First-principles data

Formula & Symmetry & System & Method & Remark & Result \\
\hline
O-covered Ir(111) (0.25 ML, fcc sites, 2×2) & - & Zr atom (bonded to 4 N, and to O and Ir of the surface) of intact adsorbed Zr(NMe2)4, at a coverage of 0.98/nm² & RPBE ΔSCF on r²SCAN+rVV10 geometries & not checked against measurements; less sure for a transition metal in a compound & core-level Zr 3d5/2 binding-energy shift (relative to Zr bonded to 4 N in gaseous Zr(NMe2)4, after adding the adsorbate-free surface's work function) 0.48 eV \\
vacancy-compensated B-doped Pca2₁ Hf0.5Zr0.5O2, B on 6.25% of cation sites and vacancies on 1.56% of O sites & - & cell relaxed to zero stress, single Hf15Zr15B2O63 SQS, all units switched together through Pbcm, oxygen penetrating the cation planes & r²SCAN+rVV10 & - & mean displacement of the anion sublattice relative to the cation sublattice 0.788 Å; effective charge per anion over the polarisation reversal path -2.02 e \\
Se-substitutional N in freestanding ML 1T-HfSe2 & - & - & rev-vdW-DF2 & depends on the cell's size; a lower bound, as the guest's own compounds aren't counted; not checked against measurements & E^f(q = 0) at the Hf-rich limit, N chemical potential set by gaseous N2 -1.75 eV; E^f(q = 0) at the Se-rich limit, N chemical potential set by gaseous N2 0.17 eV \\
GaN & P63mc & hexagonal wurtzite, uniaxial [0001] tension superimposed on a constant hydrostatic tensile preload of 2 GPa, other stresses relaxed, stress and strain zeroed after preloading & RPBE & not checked against measurements & ideal tensile strength (ITS, first local maximum in true stress) 23.7 GPa; engineering tensile strain at peak stress 11.6 % \\
isolated neutral Ne–Ba atom pair & - & lowest-lying state found, measured from the free-atom dissociation limit & scalar-relativistic Hartree-Fock & not checked against measurements & V(r = 2 Å) 2.770 eV; V(r = 2.2 Å) 1.413 eV; V(r = 2.4 Å) 0.778 eV; V(r = 2.6 Å) 0.483 eV; V(r = 2.8 Å) 0.337 eV; V(r = 3 Å) 0.254 eV \\
a-InGaZnO (In:Ga:Zn = 1:1:4) & - & Zn atom (bonded to 4 O; 2.50 Å from the defect) at interstitial H (charge -1; as a hydroxyl; nearest metals Zn at 2.5 Å, Zn at 2.5 Å, Zn at 2.5 Å, Zn at 2.6 Å and Zn at 3.1 Å) & LAK on r²SCAN geometries & such values missed their lab check; a learned potential made the glass; metals trap two of the electrons, and in HSE06 such forms are almost never as stable as charge +1 & ⁶⁷Zn NMR quadrupolar coupling parameter C_Q -16.4 MHz \\
reaction Al(CH3)(Cp)* → Al(Cp)* + CH3* on Al/Ir-terminated IrAl(110) & - & - & rev-vdW-DF2 & - & transition-state Al–C bond length for the bond being broken 3.39 Å; imaginary frequency of the transition state (magnitude, rigid slab) 84 cm⁻¹; Bader charge on the adsorbate in the transition state (net) 0.06 e; zero-point energy contribution to the forward activation barrier -0.04 eV \\
interstitial hydrogen in amorphous indium gallium zinc oxide (In:Ga:Zn = 2:1:2) & - & 161-atom model no. 1, E_F = E_CBM, chemical potential from ½H2 & HSE & a learned potential made the glass; the activation energy is too high, to judge by measurements & sum of the lowest formation energy and the long-range migration barrier, charge +1 0.14 eV \\
gas-phase reaction GeCl3 → GeCl2 + Cl & - & - & a collision-limit estimate on ωB97M(2)//PBE0-D3(BJ) & not checked against measurements & log10 k_∞ (s⁻¹), upper bound, 200 °C -4.0; log10 k_∞ (s⁻¹), upper bound, 300 °C -0.4; log10 k_∞ (s⁻¹), upper bound, 400 °C 2.0 \\
half-monolayer (2×1) phase of O in triply coordinated sites on Mo(110) & - & I atom (bonded to Hf, and to 3 Mo of the surface) of intact adsorbed HfI4, at a coverage of 0.89/nm² & RPBE ΔSCF on r²SCAN+rVV10 geometries & not checked against measurements & ΔE_B(I 3d5/2) relative to Hf-bonded I in HfI4 gas with the surface's pre-adsorption work function added -1.47 eV \\
clean (110)-oriented RuAl surface & - & surface Ru atom (bonded to 6 Al and 4 Ru, and to N of the adsorbate; 0.2 Å above the adsorbate-free surface's top heavy atom) beside intact adsorbed SiH3(NMe2), at a coverage of 1.00/nm² & PBEsol ΔSCF on r²SCAN+rVV10 geometries & its lab check passed, but had no case like this; its calibration, in a metal, may not carry over; at best metastable, as a reacted form is lower & Ru 3d5/2 core-level binding energy (CLBE, Fermi-level reference, aligned to one measured peak) 278.90 eV \\
gas-phase ion-pair formation e⁻ + SiH3(vinyl) → SiH3⁻ + C2H3⁺ + e⁻ & - & - & ωB97M-V//ωB97X-D3(BJ) & not checked against measurements & E_th (thermochemical, 0 K) 11.14 eV \\
amorphous Ga2O3 & - & O atom (neighbours Ga at 1.84 Å (which has 5 O), Ga at 1.86 Å (4 O), Ga at 1.88 Å (5 O); 2.57 Å from the defect) at interstitial H (charge -1; as H on metal; nearest metals Ga at 1.6 Å, Ga at 2.8 Å, Ga at 2.9 Å, Ga at 3.0 Å and Ga at 3.2 Å) & LAK on r²SCAN geometries & such values missed their lab check; a learned potential made the glass; usually not the lowest form at this charge & oxygen-17 quadrupolar coupling C_Q 3.28 MHz; EFG asymmetry parameter η 0.12 \\
hydroxyl-covered monoclinic HfO2(-111) with OH densities of 2.3 nm⁻² (terminal) and 2.3 nm⁻² (bridging) & - & O atom (in ClOS; bonded to S, and to Hf of the surface) of reacted SOCl2 (split into ClOS (on Hf and O) and Cl (on Hf)), at a coverage of 0.76/nm² & HSE06 ΔSCF on r²SCAN+rVV10 geometries & not checked against measurements; other products may be lower & O 1s BE shift (reference: O attached to S in SOCl2 vapor) -1.17 eV \\
SiO2/Si0.5Ge0.5(001) strained to Si & - & O atom (bonded to 2 Si at 1.61 to 1.63 Å with an angle of 167°; 1.6 Å from the defect's centre; 0.4 Å into the amorphous SiO2 from the interface) at a Si dangling bond (backed by one Ge, one O and one Si) (charge 0; spin moment 1 μB; 0.7 Å into the Si0.5Ge0.5 from the interface) in a stack & HSE06 ΔSCF & atoms' shifts narrowly missed their lab check; one small model of the interface; the alloy is an ordered stand-in; the mean of any spin-split line & O 1s BE shift (reference: mean peak position inside the amorphous SiO2, defect absent) -1.09 eV \\
amorphous MoO3 with 4.1 OH/nm² (model of the native oxide on Mo) & - & reaction O-H* + Hf(NMe2)4 → O-Hf(NMe2)3* + HNMe2 (Hf(NMe2)4 = tetrakis(dimethylamido)hafnium) at a full inhibitor layer of (dimethylamino)trimethylsilane (bound by SiMe3(NMe2) + H* → SiC3H9* + C2H7N; 2.7 per nm²), less one molecule per cell,, 1.46 nm² surface unit cell & optB88-vdW//r²SCAN+rVV10 & not checked against measurements; one patch of a glass that a learned potential made & final-state energy with products adsorbed, relative to reactants at infinite separation -2.08 eV; energy of the separated products relative to the separated reactants -1.68 eV \\
the gas-phase reaction SiCl(CH3)3 + Si(OH)(OSiH3)3 → Si(CH3)3(OSi(OSiH3)3) + HCl & - & second reactant: a molecular model of a lone silanol; surface modeled: silica & transition-state theory with Eckart tunneling on ωB97M-V//ωB97X-D3(BJ) & not checked against measurements & log₁₀ reaction probability per collision (100 °C, high-pressure limit) -21.1; log₁₀ reaction probability per collision (200 °C, high-pressure limit) -18.2; log₁₀ reaction probability per collision (300 °C, high-pressure limit) -16.3; log₁₀ reaction probability per collision (400 °C, high-pressure limit) -15.0 \\
Si0.5Ge0.5(100)-(2×1), with one H on each dimer atom & - & etch step (*Ge)(*GeH)(*Si)SiH + HCl(g) → (*Ge)(*GeH)(*Si)SiCl + H2(g) (HCl replacing H), one Si at the site coordinated before the step to H at 1.49 Å, Si at 2.36 Å and Ge at 2.40 and 2.45 Å, 1.22 nm² simulation cell & transition-state theory on r²SCAN+rVV10 & this method missed its lab check on barriers; one random arrangement of the alloy & log10 of the pseudo-first-order rate constant in s⁻¹ per free site, from the gas at 1 Torr and 25 °C -14.1; log10 of the pseudo-first-order rate constant in s⁻¹ per free site, from the gas at 1 Torr and 250 °C -6.6; log10 of the pseudo-first-order rate constant in s⁻¹ per free site, from the gas at 1 Torr and 600 °C -2.4; log10 k (k in s⁻¹) at 25 °C, starting from the adsorbed state -7.4; log10 k (k in s⁻¹) at 250 °C, starting from the adsorbed state 1.1 \\
reaction AlF* + H* → Al* + HF* on Al-terminated γ-TiAl(110) & - & - & RPBE//rev-vdW-DF2 & this method puts whole depositions too far uphill & reaction energy E_rxn, non-interacting separate adsorbates 2.39 eV \\
Heusler Pd2HfAl & Fm-3m & geometry optimized at the r²SCAN level & GGA-PBEsol & the lattice has imaginary phonons at 295 K in one or more functionals & specific Sharvin conductance, (001) plane 0.604 ×10¹⁵ S/m²; specific Sharvin conductance, (110) plane 0.683 ×10¹⁵ S/m²; specific Sharvin conductance, (111) plane 0.737 ×10¹⁵ S/m² \\
beta-Si3N4 & P63/m & C on Si's site next to interstitial O, charge -1, spin 1/2, about C1 symmetry, nucleus: O with 1 C at 1.22 Å, part of the defect, 4.3 Å from the atom with the most spin & r²SCAN on HSE06 geometries & this charge is never the stable one & C_Q(¹⁷O) 8.95 MHz; site spin magnetisation (Voronoi-cell integration) 0.000 electrons \\
SiO2(101) (α-cristobalite, single SiOH: 4.9 nm⁻²) & - & adsorbed product of the step O-InMe2* + O3 → O-InMe(CH2-OOOH)* (earlier: InMe3 binds at O-H and loses Me as CH4), at a coverage of 0.61/nm² & r²SCAN on r²SCAN+rVV10 geometries & the product may have lower forms & vacuum-level shift upon adsorption (vs. the adsorbate-free surface) -0.16 eV \\
gas-phase dissociative ionization e⁻ + IrCp(CO)(NCMe) → Ir(CO)(NCMe) + Cp⁺ + 2 e⁻ & - & NCMe: acetonitrile & PBE0-D3(BJ)//ωB97X-D3(BJ) & not checked against measurements & E_th (thermochemical, 0 K) 11.37 eV \\
bare ruthenium(0001) & - & reaction Hf(NMe2)4 → Hf(NMe2)3* + NMe2* (Hf(NMe2)4 = tetrakis(dimethylamido)hafnium) at a full inhibitor layer of acetylacetone (enol) (bound by Hacac → C5H7O2* + ½ H2; 2.5 per nm²), less one molecule per cell,, 1.57 nm² surface unit cell & rev-vdW-DF2//r²SCAN+rVV10 & not checked against measurements; other bonds change too; the inhibitors move aside, over an unknown barrier & final-state energy with products adsorbed, relative to reactants at infinite separation 0.37 eV \\